First-principles data

formula & system & method & remark & energy relative to 0.5 perovskite SrTiO3 + 0.5 perovskite CaHfO3 [meV per formula unit] \\
\hline
perovskite SrTiO$_{3}$/CaHfO$_{3}$ (110) superlattice & repeating sequence of 1 then 1 cation planes, unstressed cell & LDA & not checked against measurements & 114.2 \\